Experimentally, Nb2Se3 (P21/m) has a density of 7.012 g/cm³ (Mo2S3 type, X-ray density, X-ray diffraction). Calculations on monoclinic Nb2Se3 (niobium selenide) [P2_1/m] with r2SCAN yield a density of 6.80 g/cm³, an energy above competing phases of 38 meV/atom, a cohesive energy of 5.09 eV/atom and a states at Fermi level of 0.40 per eV per atom.

Calculations on Ca3NiV12O32 [C2/m] with r²SCAN+U yield a density of 3.50 g/cm³ and an energy above competing phases of 27 meV/atom.

Measurements on AlAsO4 (trigonal, P3121) find a density of 3.36 g/cm³ (293 K, X-ray density). Calculations on AlAsO4 [Cmmm] with r2SCAN yield a density of 5.13 g/cm³ and a cohesive energy of 5.14 eV/atom.

Calculations on monoclinic Y7Al24MoO48 (yttrium aluminum molybdenum oxide) [C2] with r2SCAN yield a density of 4.16 g/cm³, an energy above competing phases of 59 meV/atom and a cohesive energy of 6.58 eV/atom.

With r²SCAN0, we obtain for triclinic Hf15TaO32 (hafnium tantalum oxide) [P1] a density of 10.24 g/cm³ and an energy above competing phases of 9 meV/atom.

In the lab, ZnGa2O4 (Fd-3m) shows a density of 6.08 g/cm³ (spinel, X-ray density). With PBEsol, we obtain for cubic spinel ZnGa2O4 a density of 6.16 g/cm³ and an energy above competing phases of -60 meV/atom.

Calculations on rhombohedral YGa intermetallic [R-3m] with r²SCAN+rVV10 yield a density of 5.24 g/cm³, a cohesive energy of 4.18 eV/atom and a states at Fermi level of 0.628 per eV per atom.

As measured, TiGe (orthorhombic, Pmm2) has a density of 5.86 g/cm³. Calculations on TiGe [Fm-3m] (no spin) with r2SCAN yield a density of 5.78 g/cm³, a cohesive energy of 4.82 eV/atom and a states at Fermi level of 0.226 per eV per atom.

With r²SCAN+rVV10, we obtain for tetragonal KLaZrO4 (potassium lanthanum zirconium oxide) [P4/nmm] a density of 5.02 g/cm³, an energy above competing phases of 20 meV/atom and a cohesive energy of 6.56 eV/atom.

Calculations on monoclinic Cd2Si2SbAs3 [C2] with r²SCAN+rVV10 yield a density of 5.18 g/cm³, an energy above competing phases of 35 meV/atom and a cohesive energy of 3.15 eV/atom.

With r2SCAN, we obtain for tetragonal CuMg4O5 (copper magnesium oxide) [I4/mmm] a density of 4.30 g/cm³, an energy above competing phases of 38 meV/atom, a cohesive energy of 4.99 eV/atom and a states at Fermi level of 0.09 per eV per atom.

Calculations on cubic Ga8As7P [F-43m] with r2SCAN yield a density of 5.15 g/cm³, an energy above competing phases of 3 meV/atom and a cohesive energy of 3.35 eV/atom.